Within DFT (r2SCAN), a substitutional C impurity (C_Ge) in germanium-I (expt. lattice, Q = 0) is found to have an average net Bader charge of 4 germanium atoms at a distance of 2.1 Å from the defect centre of 0.33 e, an average net Bader charge of 11 germanium atoms at a distance of 3.9 Å from the defect centre of -0.01 e and an average net Bader charge of 4 germanium atoms at a distance of 4.7 Å from the defect centre of -0.01 e.

Within DFT (r2SCAN), an O vacancy defect (Vac_O) in alpha-quartz germania [P3_121, No. 152] (charge state 0) (remark: the vacancy's electrons may be shared out unevenly) is found to have a Bader charge of one Ge atom 3.6 Å from the defect center of 2.52 e, a Bader charge of one O atom 3.6 Å from the defect center of -1.26 e, a Bader charge of one O atom 5.2 Å from the defect center of -1.26 e and a Bader charge of one O atom 5.4 Å from the defect center of -1.26 e.

Within r2SCAN on r2SCAN+rVV10 geometries, a surface Ge atom (bonded to H and 2 Ge, and to C of the adsorbate; 1.4 Å below the adsorbate-free surface's top heavy atom) beside reacted CO2 (inserted into a surface Ge-Si bond) on Si0.5Ge0.5(100) with OH and H coadsorbed at the Si and Ge sites, respectively, of every dimer, on alternate sides of the row (surface coverage 0.82 nm⁻²) (remark: one random arrangement of the alloy; other products may be lower) is found to have a Q_Bader of Ge (ground state) of 0.63 e and a Ge Bader charge (core-hole state, incl. hole charge) of 0.42 e.

A Ge substitutional on Ta (Ge_Ta) in tantalum disilicide [P6_222, No. 180] was studied in DFT (r2SCAN), where its Bader charge on Ge equals -0.13 e, its Ge site moment, m(Ge) equals 0.0 μ_B, its V_rel equals 4.8 Å3, its closest Ge-Si contact equals 2.53 Å and its closest Ge-Ta contact equals 2.91 Å.

Ge replacing N at the I1 fault, (0001) plane, in aluminum nitride [P6_3mc, No. 186] (charge state -1) was studied in DFT (r2SCAN), where its germanium Bader net charge at the nearest site to the fault plane equals -2.82 e, its shortest interatomic distance from Ge at the site adjacent to the fault plane (closest site) equals 2.203 Å, its Bader charge of Ge far from the fault equals -2.83 e and its shortest interatomic distance to Ge at a site far from the fault equals 2.197 Å.

Within DFT (r2SCAN), Ge on C's site at the single Shockley stacking fault (4,2) on (0001) in SiC [P63mc] (6H polytype, Zhdanov numbers counted towards the Si face, charge 0) is found to have a germanium Bader net charge at the nearest site to the fault plane of -2.20 e, a shortest interatomic distance from Ge at the site adjacent to the fault plane (closest site) of 2.165 Å, a Bader charge of Ge far from the fault of -2.18 e, a shortest interatomic distance to Ge at a site far from the fault of 2.162 Å and a V_rel (far from the fault) of 16.8 Å3.

Ge on Si's site next to P on Si's site in β-Si3N4 [P63/m] (charge +1, atom: Ge with 4 N at 1.81 to 1.88 Å, part of the defect) was studied in DFT (r2SCAN), where its QTAIM atomic charge of Ge in the ground state equals 2.19 e.

Within DFT (r2SCAN), a Si substitutional on In neighboring a Ge substitutional on In (Si_In–Ge_In) in bixbyite indium(III) oxide (charge +2, on the In site with 6 O at 2.13 to 2.23 Å, atom: Ge with 5 O at 1.82 to 2.10 Å, part of the defect) is found to have a QTAIM atomic charge of Ge in the ground state of 2.43 e.